Simulation summary

With harmonic transition-state theory on optB88-vdW//rev-vdW-DF2, we obtain for the reaction HI* → H* + I* on Rh(111) precovered with 3.0 CH2CHCH2 per nm² (1.01 nm² cell) (remark: the same calculation in rev-vdW-DF2 missed its lab check on clean surfaces' barriers; the saddle is mainly another motion than the bond's breaking) a log10 of the backward rate constant in s⁻¹ (300 °C, per site at unit coverages) of -4.2.

Calculations on a C atom (in C9H23HfN3; bonded to 3 H and N; one of 3 alike) of the adsorbed product of the step O-Hf(NEtMe)3* + O → O-Hf(NEtMe)2(NMeCHMe)* + OH (earlier: Hf(NEtMe)4 binds at O-H and loses NEtMe as HNEtMe) on (-111)-oriented monoclinic HfO2 after surface hydroxylation (2.3 × 10¹⁴ terminal and 2.3 × 10¹⁴ bridging OH groups/cm²) (adsorbed at a surface density of 0.76 × 10¹⁴ per cm²) with r2SCAN+rVV10 (remark: the product may have lower forms) yield a shortest bond length C-H of 1.09 Å, a longest bond length C-H of 1.10 Å, a bond length C-N of 1.48 Å and a height above the adsorbate-free surface's top heavy atom of 1.2 Å.

Calculations on a free-standing HfO2 slab (parent phase: polar orthorhombic Pca21, orientation: (100), cation layers: 6) (polar along c, 1×2 lateral cell, bare faces, 2 Sm for Hf with 1 O vacancy per 51 Å², dopants in the innermost layers) with one-shot HSE06 on r2SCAN+rVV10 orbitals and geometries (remark: not checked against measurements; the doped film is only metastable; includes a rearrangement of a face) yield a solution energy (taking up bixbyite Sm2O3 and giving off monoclinic HfO2) of 0.744 eV per Sm.

With rev-vdW-DF2, we obtain for Ti(CH3)2Cp2 adsorbed on Si-terminated C54-TiSi2(111) precovered with 2.8 (Cp) per nm² (1.82 nm² cell) (remark: this method missed its lab check on clean surfaces) an adsorption energy (negative if bound) of -0.75 eV and a change in adsorption energy from the clean surface (positive if weaker) of -0.08 eV.

With DD-PBE0 on HSE06 geometries, we obtain for carbon-site boron paired with carbon-site phosphorus in 4H-silicon carbide (4H polytype, charge +1, spin 1/2, on the quasi-cubic site of C and the quasi-cubic site of C, about C1 symmetry, nucleus: Si with 3 C at 1.87 to 1.88 Å and 1 B at 2.01 Å, 2.01 Å from the atom with the most spin) a net spin on the atom (in its Voronoi cell) of 0.103 electrons.

Calculations on a free-standing (110) film of 6 cation layers cut from tetragonal (P42/nmc) ZrO2 (indexed on a 3.6 × 3.6 × 5.2 Å cell, with 1 × (3 O replaced by 2 N) on each face per 26 Å² cell) with r2SCAN+rVV10 (remark: not checked against measurements; it may have no barrier to the lower form; only metastable) yield a spacing between cation layers 1 and 2 (counted from the surface, mean of both faces) of 2.482 Å, a spacing between cation layers 2 and 3 (counted from the surface, mean of both faces) of 2.551 Å and a spacing between cation layers 3 and 4 (counted from the surface, mean of both faces) of 2.516 Å.

With binary-encounter-Bethe (BEB) theory on Hartree-Fock orbitals with an ωB97M-V threshold, we obtain for gaseous InMe3(CO) (name: carbonyltrimethylindium) (remark: this method missed its lab check) a peak total electron-impact ionization cross section of 16.1 Å².

With LAK on r2SCAN geometries, we obtain for an O atom (bonded to 4 In; 3.64 Å from the defect) at interstitial H (charge -1; as a hydroxyl; nearest metals Zn at 2.6 Å, In at 2.6 Å, In at 2.7 Å, In at 2.8 Å and In at 2.8 Å) in amorphous ternary oxide containing indium and zinc in a mole ratio of 5 to 1 (remark: such values missed their lab check; a learned potential made the glass; it may ionize in a larger cell; metals trap two of the electrons, and in HSE06 such forms are almost never as stable as charge +1; includes a lasting rearrangement of the glass) a quadrupole coupling C_Q of ¹⁷O of -1.14 MHz.

With transition-state theory on r2SCAN+rVV10, we obtain for the reaction SiH3* → SiH2* + H* (decomposition of an adsorbed fragment; the group's H moves to a surface Ga atom that is two bonds from its site, and its Si atom bonds to a surface P atom that is three or more bonds from its site) at two bonded surface atoms (Ga-SiH3 and P-H) on otherwise clean GaP(110) (1.25 nm² cell) (remark: this method missed its lab check on barriers) a log10 of the rate constant of crossing the barrier in s⁻¹ (400 °C) of 5.3, a log10 of the rate constant of crossing the barrier in s⁻¹ (550 °C) of 6.4 and a log10 of the rate constant of crossing the barrier in s⁻¹ (700 °C) of 7.2.

With HSE06, we obtain for a fluorine interstitial defect in rhombohedral bismuth selenide (R-3m, no. 166) a distance from the F atom to its nearest neighbour, Bi (charge +1) of 2.25 Å and a distance from the F atom to its nearest neighbour, Bi (charge -1) of 2.33 Å.

With r2SCAN, we obtain for cleavage through a sheet of Ta on Cu sites in the (100) plane of Cu (Fm-3m) (3.92 Ta per nm² or 1 per 4 primitive cells of the plane, neutral cell, cut between atomic planes 1.79 Å apart) a rigid separation energy (at a rigid opening of 2.2 Å) of 3.557 J/m² and a rigid separation energy (rigidly separated, far apart) of 3.944 J/m².

With PBEsol (partly with r2SCAN force constants) + T-matrix and Boltzmann transport, we obtain for Co on Zn's site in ZnInGaO4 (R3m) (ordered model, neutral, 3 unpaired electrons, 1e20 defects/cm³) (remark: the same calculation in r2SCAN missed its lab check; leaves out scattering by the defect's spin or reorientation; the real, disordered material conducts heat much less well; sensitive to a small gap between the defect's levels) a mean phonon-defect scattering rate (0.5 THz) of 0.00062 ns⁻¹, a mean phonon-defect scattering rate (1 THz) of 0.012 ns⁻¹, a mean phonon-defect scattering rate (1.5 THz) of 0.088 ns⁻¹, a mean phonon-defect scattering rate (2 THz) of 0.33 ns⁻¹, a mean phonon-defect scattering rate (3 THz) of 6.8 ns⁻¹ and a mean phonon-defect scattering rate (4 THz) of 7.6 ns⁻¹.

With r2SCAN on HSE06 geometries, we obtain for aluminum-site calcium paired with aluminum-site gallium in 2H-aluminum nitride (charge 0, spin 1/2, about C1 symmetry, nucleus: N with 4 Al at 1.86 to 1.91 Å, 2.79 Å from the atom with the most spin) a quadrupole coupling eQVzz/h of ¹⁴N of 0.10 MHz and a net spin on the atom (in its Voronoi cell) of 0.059 electrons.

Calculations on an O atom (of a hydroxyl; neighbours Ga at 1.83 Å (which has 4 O), Zn at 2.01 Å (5 O); H at 1.008 Å; 1.01 Å from the defect) at interstitial H (charge +1; as a hydroxyl; nearest metals Ga at 2.3 Å, Ga at 2.4 Å, Zn at 2.5 Å, Zn at 2.6 Å and Ga at 3.1 Å) in amorphous mixed oxide of indium, gallium and zinc in the atomic proportions 1:4:1 (broadened by 1 eV, energy scale aligned to the experimental peak of ZnO) with LAK with a full core hole on r2SCAN geometries (remark: not checked against measurements; a learned potential made the glass) yield a peak cross-section of the O K-edge absorption (1st of 3 peaks) of 1.23 Mb, a peak cross-section of the O K-edge absorption (2nd of 3 peaks) of 1.21 Mb and a peak cross-section of the O K-edge absorption (3rd of 3 peaks) of 0.43 Mb.

Calculations on the band of the rock of CH3 bonded to N (the 2nd highest in wavenumber of 4 such; one mode per cell) at the reacting site before the step NMe2* → NMe* + CH3* (earlier: NMe2 is adsorbed alone) on bare molybdenum (110) substrate (lateral cell size 1.1 nm²) with PBEsol (remark: such values missed their lab check in r2SCAN+rVV10) yield a harmonic wavenumber of 1071 cm-1.

With B2GP-PLYP-D3(BJ)//ωB97X-D3(BJ), we obtain for the gas-phase dissociation PtCpMe3 → PtCpMe2 + CH3 (remark: not checked against measurements) a bond dissociation energy at 0 K of 2.31 eV.

Calculations on O on N's site next to interstitial H in beta-Si3N4 (P63/m) (on the N site with 3 Si neighbours at a mean 1.73 Å, net spin 0 μB at charge +2 and 1 μB at charge +1) with HSE06 + one-dimensional multiphonon theory (remark: one charge is never the lowest (negative U); the pair isn't bound at some charges; the carrier changes its orbital on the way; from an extrapolated curve; near or past the s-wave limit, so it only shows fast capture; such values missed their lab check badly, and real capture can be far faster) yield a direct multiphonon capture cross-section at 300 K (electron capture at charge +2) of 8.3e-14 cm², a direct multiphonon capture cross-section at 150 K (electron capture at charge +2) of 1.8e-13 cm², a direct multiphonon capture cross-section at 450 K (electron capture at charge +2) of 5.1e-14 cm², a direct multiphonon capture coefficient at 300 K (electron capture at charge +2) of 1.1e-06 cm³/s and an activation energy of the capture cross-section near 300 K (electron capture at charge +2) of -0.03 eV.

Calculations on titanium-site ruthenium in rutile titanium dioxide (charge +2, spin 1, about C2 symmetry, nucleus: O with 1 Ru at 1.80 Å and 2 Ti at 2.13 Å, 1.8 Å from the atom with the most spin) with HSE06 yield a net p spin on the atom (in its PAW sphere) of 0.105 electrons.

With DD-r2SCAN, we obtain for the oxygen self-interstitial in monoclinic gallium oxide (net spin moment: 0 μB for charge 0, 1 μB for charge -1, metastable defect configuration for charge 0) (remark: a lower electronic state was found; one charge is never the lowest (negative U); one vibration describes it poorly; such values missed their lab check) a Huang Rhys factor (charge 0, from the geometry of charge -1) of 84, an effective phonon energy (charge 0, along the 0/-1 configuration coordinate) of 34 meV and an effective phonon energy (charge -1, along the 0/-1 configuration coordinate) of 36 meV.

With HSE06 on r2SCAN geometries, we obtain for an O atom (bonded to 1 Ga and 2 Zn; 2.46 Å from the defect) at interstitial H (charge -1; as H on metal; nearest metals Zn at 1.6 Å, Zn at 1.8 Å, Ga at 2.5 Å, Zn at 3.1 Å and In at 3.2 Å) in amorphous mixed oxide of indium, gallium and zinc in the atomic proportions 1:3:6 (remark: such values missed their lab check; a learned potential made the glass; usually not the lowest form at this charge) a quadrupole coupling C_Q of ¹⁷O of -3.89 MHz.

Calculations on a Ga dangling bond (backed by three N) with Ge in place of the Ga near the interface of SiO2 on the polar faces of GaN (0.6 Å into the GaN from interface 1, the Ga face, (0001), of GaN against SiO2) with r2SCAN (remark: one site in one model; the defect moves or rebonds away from this site; the same calculation in HSE06 missed its lab check) yield a transition level above valence band of GaN (+2/+1) of 0.57 eV.

Calculations on the removal of one surface atom as YBr3(g) on HBr-adsorbed bixbyite Y2O3(111) (3.1 HBr/nm², initially bare) (lateral cell area of 1.94 nm²) with HSE06//r2SCAN+rVV10 (remark: not checked against measurements; a rebuilt layer, which a real surface needn't reach; an upper bound) yield a removal energy (at the easiest site found, with any ligands taken from the surface) of 6.37 eV.

With PBE0-D3(BJ)//ωB97X-D3(BJ), we obtain for the gas-phase dissociative ionization e⁻ + CoCp(CO)(NCMe) → CoCp(CO) + MeCN⁺ + 2 e⁻ (NCMe: acetonitrile) (remark: not checked against measurements; the double hybrid and the other functionals disagree; a ground state's spin is unsure) a thermochemical threshold energy at 0 K of 12.23 eV.

Calculations on the etch step (*Ge)(*GeH)2GeH + N2O(g) → (*GeH)2GeH-O-*Ge + N2(g) (N2O inserting O into the Ge-Ge back bond) on (110)-oriented germanium in which every top surface atom carries one H atom (periodic slab with a lateral area of 1.36 nm²) with HSE06-D3(BJ)//r2SCAN+rVV10 with a ωB97M-V cluster correction (remark: r2SCAN+rVV10 missed its lab check on barriers) yield an activation barrier (from the adsorbed state) of 2.68 eV, a transition-state energy (relative to the separated reactants) of 2.55 eV, a reverse barrier (from the adsorbed products) of 5.61 eV and an overall barrier (largest rise from any state to a later one, desorption included) of 2.68 eV.